First-principles data

* YCoS3 [Pm-3m]: DFT-PBEsol density of states within about 0.2 eV of the Fermi level 1.080 states/eV per atom
* SnSiS₂Se₂, two-dimensional crystal, +1.5% biaxial strain in its plane: r²SCAN+D3(BJ) calculated smallest direct gap 1.029 eV
* NaLiTaNbO6 [R3], +3.6% biaxial strain in the (0001) plane: GLLB-SC calculated smallest direct gap 5.355 eV
* cubic K₂AgSbCl₆: DFT-PBEsol lowest optical phonon at the zone centre (negative if imaginary) -61.21 cm⁻¹, mean electronic relative permittivity 4.700, long-wavelength refractive index (mean over directions) 2.168, birefringence (extraordinary less ordinary index) 0.000
* iron disulfide [Pnnm, No. 58], on the lattice of FeSe2: DFT-PBEsol elastic Debye temperature 554.8 K; vs observed: unstrained FeS2 (Pa-3): Debye temperature 645 K (from Debye-type fit to thermal expansion)
* TaNbN₂ [Ama2, No. 40]: DFT (r2SCAN) calculated band gap 0.00 eV
* AlB₇P₈ [Pmm2, No. 25], at 4 GPa: r²SCAN+D3(BJ) lattice constant a 3.245 Å, lattice constant b 13.20 Å, lattice constant c 5.715 Å, density 2.377 g/cm³, mean distance to the nearest neighbour 1.866 Å, shortest distance from B to its first shell of neighbours 1.718 Å
* BNbC₂ [P3m1, No. 156]: PET-OMat-S (machine-learned potential) energy of formation 0.62 eV/atom